First-principles data

Calculations on NiAs-type AlAs (P63/mmc) with PBE+D3(BJ) yield a D(E) averaged from about 0.4 eV below to about 0.4 eV above EF of 0.211 states/eV per atom.
With DFT-PBEsol, we obtain for a neutral N interstitial in Au5CuSn6 (R-3) (24-atom cell) a D(E) averaged from about 0.4 eV below to about 0.4 eV above EF of 0.366 states/eV per atom.
Calculations on WSnS4 (Imma) with DFT (LDA) yield a D(E) averaged from about 0.4 eV below to about 0.4 eV above EF of 0.393 states/eV per atom.
With DFT-r2SCAN, we obtain for rhombohedral Nb4C3 (R-3m, No. 166) a D(E) averaged from about 0.4 eV below to about 0.4 eV above EF of 0.331 states/eV per atom.
Calculations on tetragonal AlNaSi (P4/nmm, No. 129) with DFT (LDA) yield a D(E) averaged from about 0.4 eV below to about 0.4 eV above EF of 0.156 states/eV per atom.
Calculations on the neutral point defect Va_{Sb} in monoclinic SbAs4 (C2/m, No. 12) (30-atom cell) with DFT-PBE yield a D(E) averaged from about 0.4 eV below to about 0.4 eV above EF of 0.250 states/eV per atom.
Calculations on SrAg5 (P6/mmm) with DFT-PBEsol yield a D(E) averaged from about 0.4 eV below to about 0.4 eV above EF of 0.396 states/eV per atom.
With DFT-PBE, we obtain for α-HgNa a D(E) averaged from about 0.4 eV below to about 0.4 eV above EF of 0.402 states/eV per atom.